First-principles data

- intermetallic CaLa2Ag6 in P6/mmm: MS-B86bl density of states within about 0.4 eV of the Fermi energy 0.645 states/eV per atom
- MnCo2Ru3 in Amm2: DFT (PBEsol) density of states within about 0.4 eV of the Fermi energy 1.133 states/eV per atom, mixing enthalpy with respect to Amm2 MnRu5 and Amm2 MnCo5 9.076 meV/atom
- TiNb3C2Ge2 in P3m1, neutral titanium self-interstitial (Ti_{i}), 32-site supercell: hybrid DFT (HSE06) density of states within about 0.4 eV of the Fermi energy 0.341 states/eV per atom
- intermetallic La2Pt3Al4Sn in P-4m2, neutral aluminum on the platinum site (Al_{Pt}) (4-fold site), 30-site supercell: optPBE-vdW density of states within about 0.4 eV of the Fermi energy 0.551 states/eV per atom
- Ti2Ag in I4/mmm, Sb substituting for Ti, 1 in 18: HSEsol density of states within about 0.4 eV of the Fermi energy 0.464 states/eV per atom
- magnesium lanthanum palladium arsenide (MgLa2Pd3As4) in P-4m2, neutral lanthanum monovacancy (V_{La}), 40-site supercell: r2SCAN-L density of states within about 0.4 eV of the Fermi energy 0.372 states/eV per atom
- intermetallic Hf6PtIn2 in P-62m: MS0 density of states within about 0.4 eV of the Fermi energy 0.934 states/eV per atom
- intermetallic WAl12 in Im-3, germanium on the tungsten site (Ge_{W}), 1 in every 4 substituted: DFT (PBEsol) density of states within about 0.4 eV of the Fermi energy 0.327 states/eV per atom
- Rb2WClBr5 in I4mm, I substituting for Br (site 1 of 2), 1 in 20: DFT (PBEsol) density of states within about 0.4 eV of the Fermi energy 0.785 states/eV per atom
- intermetallic Mg2NiAg in P4/mmm: hybrid DFT (HSE06) density of states within about 0.4 eV of the Fermi energy 0.328 states/eV per atom
- intermetallic Ti6IrPd in Pm-3: HSE12s density of states within about 0.4 eV of the Fermi energy 1.015 states/eV per atom
- intermetallic Ti4NiPt in P4/mmm: DFT (LDA) density of states within about 0.4 eV of the Fermi energy 0.867 states/eV per atom
- α-pentatantalum trisilicide in I4/mcm, tin on the tantalum site (Sn_{Ta}) (11-fold site), x_Sn = 10%: SCAN density of states within about 0.4 eV of the Fermi energy 0.372 states/eV per atom
- intermetallic TaNi6Cu5 in P2/m: hybrid DFT (HSE06) density of states within about 0.4 eV of the Fermi energy 0.320 states/eV per atom
- fluorite-type Sn2Pt in Fm-3m, zirconium on the tin site (Zr_{Sn}), 1 in every 16 substituted: DFT (PBEsol) density of states within about 0.4 eV of the Fermi energy 0.370 states/eV per atom
- MgZnGa6 in P4/mmm, neutral H interstitial, 32-atom cell: DFT (PBEsol) density of states within about 0.4 eV of the Fermi energy 0.349 states/eV per atom